First-principles data

According to HSE06 on r2SCAN geometries, the metal atom (of those within 4 Å) whose 1s level changes most at an O vacancy (charge +2) in amorphous indium gallium zinc oxide with an atomic ratio of In:Ga:Zn = 1:1:4 (remark: such values missed their lab check, which had only other elements; a learned potential made the glass; some sites include a lasting rearrangement of the glass) has a size of the quadrupole coupling C_Q of ¹¹⁵In (mean over 4 sites where that is In) of 274 MHz, a size of the quadrupole coupling C_Q of ¹¹⁵In (lowest of 4 sites where that is In) of 197 MHz, a size of the quadrupole coupling C_Q of ¹¹⁵In (highest of 4 sites where that is In) of 350 MHz and a scatter (1σ) of the size of the quadrupole coupling C_Q of ¹¹⁵In (over 4 sites where that is In) of 76 MHz. According to r2SCAN-D4//PBE0-D3(BJ), the gas-phase reaction VCl3(NEt2) → VCl3 + NEt2 (remark: not checked against measurements) has a bond dissociation enthalpy at 298 K of 281.8 kJ/mol. At the r2SCAN-D4/SMD//B3LYP-D4 level, aqueous silicon–hydrogen bond oxidation in the Si(GeH$_3$)$_2$(SiH$_3$)–H cluster model of SiGe with HO$_2$⁻ as the oxidizing agent (stepwise oxidative pathway, 1 M etchant, 3 added explicit waters) (remark: this method missed its lab check) shows a Gibbs energy of the reactant complex relative to the separated reactants (25 °C) of 28.8 kJ/mol, a Gibbs energy of the first transition state relative to the separated reactants (Si-O forms, 25 °C) of 35.1 kJ/mol, a Gibbs energy of the intermediate relative to the separated reactants (adduct, 25 °C) of 13.2 kJ/mol, a Gibbs energy of the second transition state relative to the separated reactants (H-O forms, Si-H breaks and O-O breaks, 25 °C) of 48.1 kJ/mol and a Gibbs energy of the product complex relative to the separated reactants (25 °C) of -407.2 kJ/mol. At the r²SCAN level, a Zn atom (bonded to 4 O at 1.93 to 2.02 Å) in a-InZnO (In:Zn = 1:5) (pristine structure from quench run 2) (remark: such values missed their lab check; a learned potential made the glass) shows a quadrupole coupling C_Q of ⁶⁷Zn of -19.1 MHz and a field-gradient asymmetry η of 0.86. According to optB86b-vdW, a 4 ML WS$_2$ film with layer sequence (AbA)(BcB)(CaC)(AcA) (stacking notation starts at the bottom, capitals mark anions) (remark: not checked against measurements) has a spacing between the facing atomic planes of layers 1 and 2 (from the bottom) of 3.066 Å, a spacing between the facing atomic planes of layers 2 and 3 (from the bottom) of 3.063 Å and a spacing between the facing atomic planes of layers 3 and 4 (from the bottom) of 3.073 Å. At the optB88-vdW//PBE0-D3(BJ) level, the gas-phase reaction W2O2F8 → 2 WOF4 (remark: not checked against measurements) shows a dissociation enthalpy at 298 K of 48.0 kJ/mol. According to r2SCAN ΔSCF on r2SCAN+rVV10 geometries, a C atom (bonded to 2 H, O and C) of intact adsorbed BuOH on amorphous HfO2 with 6.7 OH per nm² (coverage 0.84 per nm²) (remark: its lab check passed, but had no case like this; one small patch, and a learned potential made the glass) has a core-level C 1s binding energy (from the vacuum level of the adsorbate-free surface, calibrated to one measured line) of 291.36 eV. According to PBE0-D3(BJ)/SMD//B3LYP-D4, Ta-O bond breaking by H$_2$O$_2$(aq), without O-O scission, in Ta$_2$O$_5$ modeled as a TaO(OH)$_2$-OTaO(OH)$_2$ cluster (3 additional explicit waters, etchant concentration 1 mol/L, via initial coordination of the entering group to the metal) (remark: this method missed its lab check; includes the metal's uptake of water; the metal may hold too few waters; forms with a further bridge, which can be much lower, were left out) has a Gibbs energy of the reactant complex relative to the separated reactants (25 °C) of -50.5 kJ/mol, a Gibbs energy of the first transition state relative to the separated reactants (Ta-O forms, 25 °C) of -27.9 kJ/mol, a Gibbs energy of the first intermediate relative to the separated reactants (with the bond whole and a new group other than water on the metal, 25 °C) of -39.1 kJ/mol, a Gibbs energy of the second intermediate relative to the separated reactants (with the bond whole and a new group other than water on the metal, 25 °C) of -57.7 kJ/mol, a Gibbs energy of the third transition state relative to the separated reactants (Ta-O forms and H transfer, 25 °C) of -30.3 kJ/mol and a Gibbs energy of the third intermediate relative to the separated reactants (with the bond whole and a new group other than water on the metal, 25 °C) of -87.6 kJ/mol. At the r²SCAN level, an extra Co atom in amorphous SiO2 (charge +2, mean over cells' lowest sites) (remark: a learned potential made the glass) shows a Bader charge of Co of 1.41 e and a net spin moment of 3 μB. According to PBE0-D3(BJ) on r2SCAN+rVV10 geometries, the reaction Si-C + NH3 → Si-NH2 + H-C of one molecule with one Si-C bond in a-SiOCN (11 at.% H, Si$_{40}$O$_{40}$N$_{18}$C$_{10}$H$_{14}$ supercell) (local environment of one typical 1.88 Å bond: 2 O, 1 N and 1 C around the attacked Si, 2 H and 2 Si around the departing C, with angles of 106°, 106° and 129° to the bond at the latter) (remark: the glass is a bond-switching model) has a computed gap of the cell at Γ (before the molecule comes) of 6.04 eV, a computed gap of the cell at Γ (with the molecule beside it, before it reacts) of 6.06 eV, a computed gap of the cell at Γ (at the transition state) of 5.84 eV and a computed gap of the cell at Γ (in the product) of 6.05 eV. According to HSE06 on r2SCAN geometries, SiGe (F-43m) with Al on 3.7% of the Ge sites (8.7×10²⁰ cm⁻³) (ordered alloy, periodic array of neutral dopants, at the undoped r2SCAN lattice, no spin-orbit coupling) (remark: not checked against measurements) has a shift of the valence band edge on doping (aligned at the host's cores) of 0.154 eV, a spectral weight kept by the valence band edge of 95 %, a share of the valence band edge on Al of 2.9 %, a shift of the conduction band edge on doping (aligned at the host's cores) of 0.060 eV, a spectral weight kept by the conduction band edge of 99 % and a share of the conduction band edge on Al of 1.1 %. According to ωB97X-D3(BJ), the pre-reaction complex of the gas-phase ligand exchange MoCl$_5$ + AlH(CH$_3$)$_2$ → MoHCl$_4$ + Al(CH$_3$)$_2$Cl (doublet spin state) has a Mo-Cl distance (bond that the reaction breaks) of 2.37 Å, a Mo-Cl Mayer bond order (bond that the reaction breaks) of 0.86, a Al-H distance (bond that the reaction breaks) of 1.61 Å, a Al-H Mayer bond order (bond that the reaction breaks) of 0.91, a Mo-H distance (bond that the reaction forms) of 4.05 Å and a Mo-H Mayer bond order (bond that the reaction forms) of 0.02. According to r2SCAN+rVV10, a surface Mo atom (bonded to 10 Mo, and to C and Ga of the adsorbate; 0.1 Å above the adsorbate-free surface's top heavy atom; one of 3 alike) beside intact adsorbed GaMe3 on uncovered (110) face of molybdenum (0.89 nm⁻² coverage) (remark: at best metastable, as a reacted form is lower) has a shortest bond length Mo-Mo of 2.70 Å, a longest bond length Mo-Mo of 3.26 Å, a bond length Mo-C (to the adsorbate) of 2.69 Å and a bond length Mo-Ga (to the adsorbate) of 2.72 Å. According to LAK with a full core hole on r2SCAN geometries, an O atom (neighbours Ga at 1.85 Å (which has 4 O), Ga at 1.89 Å (4 O), Zn at 1.93 Å (4 O); 3.27 Å from the defect) at an O vacancy (charge +2; the missing O was bonded to 2 In and 1 Zn; nearest metals In at 2.2 Å, Ga at 2.4 Å, Zn at 2.7 Å, Ga at 3.0 Å and In at 3.0 Å) in InGaZnO$_4$ with an amorphous structure (1 eV line broadening, absolute energy scale set by the measured peak of ZnO) (remark: such values missed their lab check; a learned potential made the glass) has an onset of the O K-edge absorption (where the cross-section reaches 0.25 Mb) of 532.83 eV, a centroid of the O K-edge absorption (over 528 to 548 eV) of 538.57 eV and a peak energy of the O K-edge absorption (the only peak) of 535.4 eV. At the ωB97X-D3(BJ) level, gaseous NiI2⁺ (doublet, rearranged, cation of: nickel diiodide) (remark: the ion may have a lower form) shows a shortest Ni-I distance of 2.561 Å and a I-Ni-I angle of 63 degrees. According to r²SCAN, SrTiO3 (Pm-3m) (cubic perovskite structure, in tension along [111], other stresses relaxed) (remark: in r2SCAN the structure is unstable, or nearly so, even before it's strained; run without spin, though a magnetic state lies lower at the highest stress) has a transverse strain (along [1-10], at 1% tensile strain) of -0.2 %, a transverse strain (along [1-10], at 2.5% tensile strain) of -0.6 %, a transverse strain (along [1-10], at 5% tensile strain) of -1.1 %, a transverse strain (along [1-10], at 7.5% tensile strain) of -1.6 %, a transverse strain (along [1-10], at 10% tensile strain) of -2.0 % and a transverse strain (along [1-10], at 12.5% tensile strain) of -2.4 %.